According to DFT (r2SCAN), AgAlS2 (P-4m2) has a formation energy of -0.88 eV/atom. According to r2SCAN+rVV10, BiRe3O12 (P63/m) (window: 700 1400) has a strongest Raman line between 700 and 1400 cm⁻¹ of 989 cm⁻¹, a scattering efficiency of the strongest Raman line between 700 and 1400 cm⁻¹ of 238.9 10⁻⁹ per cm and steradian, a scattering efficiency of all the Raman lines between 700 and 1400 cm⁻¹, longitudinal ones aside of 747.4 10⁻⁹ per cm and steradian, a share of the strongest Raman line between 700 and 1400 cm⁻¹ in the spectrum's area of 18 % and a highest vibration at Γ, without the longitudinal shift of 1046 cm⁻¹. At the DFT (r2SCAN) level, alpha-LiAlO2 (R-3m) shows a reflectance at 58.4 nm by TDDFT of 32.2 %, a reflectance at 30.4 nm by TDDFT of 1.1 %, a depth of absorption at 58.4 nm by TDDFT of 4.6 nm and a depth of absorption at 30.4 nm by TDDFT of 21.5 nm. At the r2SCAN+rVV10 level, F2 O3 P4 Si2 (P2$_{1}$) shows a volume of 17.9 Å³/atom. According to DFT (PBEsol), Zr2RuSi2 (C2/m) has a mean linear thermal expansion at 300 K in the full quasi-harmonic approximation by PBEsol of 7.0 10⁻⁶/K and a share of the other modes' expansion at 300 K that stiffening modes cancel, by PBEsol of 0.0 %. According to r2SCAN+rVV10 with independent particles and HSE06's gap, where absorption reaches 1 per μm, Ba1 S3 (P$\bar{4}$2$_{1}$m) has a photon energy at which absorption reaches 1 per μm of 2.61 eV. According to DFT (PBEsol), La3Po4 (I-43d) has a mean linear thermal expansion at 300 K in the full quasi-harmonic approximation by PBEsol of 17.9 10⁻⁶/K and a share of the positive part of the expansion at 300 K that modes with a negative Grüneisen parameter cancel, by PBEsol of 0.0 %. At the r2SCAN+rVV10 level, Cs1 O2 P1 Se1 (P$\bar{1}$) shows a volume of 23.9 Å³/atom.